First-principles data

olivine-type NiLiPO₄, (010) facet / HSE06, as a correction to r2SCAN+rVV10 (remark: about 0.8 eV less on a face of like energy) / ionisation potential at the HSE06 level 7.58 eV / hybrid-functional (HSE06) electron affinity at the most stable facet 2.00 eV
AlHg₂AgSe₄ [#121], (001) facet / HSE06, as a correction to r2SCAN+rVV10 / ionisation potential at the HSE06 level 5.81 eV / hybrid-functional (HSE06) electron affinity at the most stable facet 4.74 eV
Zn3P2S8 [P-4n2], (111) surface / HSE06, as a correction to r2SCAN+rVV10 / ionisation potential at the HSE06 level 6.67 eV / hybrid-functional (HSE06) electron affinity at the most stable facet 3.27 eV
wolframite-type MgWO4 [P2/c], (010) surface, against: Si / HSE06, as a correction to r2SCAN+rVV10 / ionisation potential at the HSE06 level 8.04 eV / E_vac − EC (HSE06) 3.17 eV
SbAsSe3 [P21/c], (010) surface / HSE06, as a correction to r2SCAN / ionisation potential at the HSE06 level 5.76 eV / E_vac − EC (HSE06) 3.74 eV
ZnAlSbTe [Pmn21], (010) surface, against: TiO2 / HSE06, as a correction to r2SCAN+rVV10 / ionisation potential at the HSE06 level 5.11 eV / E_vac − EC (HSE06) 2.96 eV
BiScO4 [Cmmm], (010) surface, against: water / HSE06, as a correction to r2SCAN+rVV10 / ionisation potential at the HSE06 level 8.61 eV / E_vac − EC (HSE06) 6.81 eV
VLi₃O₄ [#31], (010) facet / HSE06, as a correction to r2SCAN+rVV10 / ionisation potential at the HSE06 level 7.48 eV / hybrid-functional (HSE06) electron affinity at the most stable facet 1.74 eV
ZnAlAsS [R3m], (11-20) surface / HSE06, as a correction to r2SCAN+rVV10 / ionisation potential at the HSE06 level 5.82 eV / hybrid-functional (HSE06) electron affinity at the most stable facet 3.48 eV
GaHg₂AgTe₄ [#121], (001) facet / HSE06, as a correction to r2SCAN+rVV10 / ionisation potential at the HSE06 level 5.06 eV / hybrid-functional (HSE06) electron affinity at the most stable facet 4.33 eV
W₂BiAgO₈ [#12], (010) facet / HSE06, as a correction to r2SCAN+rVV10 / ionisation potential at the HSE06 level 6.35 eV / E_vac − EC (HSE06) 2.49 eV
Zn₂GeSe₄ [#121], (101) facet / HSE06, as a correction to r2SCAN+rVV10 / ionisation potential at the HSE06 level 6.38 eV / hybrid-functional (HSE06) electron affinity at the most stable facet 3.74 eV
CdAl4As4S [R3m], (11-20) surface / HSE06, as a correction to r2SCAN+rVV10 / ionisation potential at the HSE06 level 5.77 eV / E_vac − EC (HSE06) 3.53 eV
ordered ZnTe₀.₂₅Se₀.₇₅ [#215], (110) facet / HSE06, as a correction to r2SCAN+rVV10 / ionisation potential at the HSE06 level 6.03 eV / hybrid-functional (HSE06) electron affinity at the most stable facet 3.86 eV
Zn4TeSe2S [I-4], (102) surface, against: TiO2 / HSE06, as a correction to r2SCAN+rVV10 / ionisation potential at the HSE06 level 6.12 eV / E_vac − EC (HSE06) 3.69 eV
Sr3WO6 [R-3], (11-20) surface / HSE06, as a correction to r2SCAN+rVV10 (remark: from the mean of two faces 0.7 eV apart; about 0.3 eV less on a face of like energy) / ionisation potential at the HSE06 level 5.50 eV / E_vac − EC (HSE06) 0.73 eV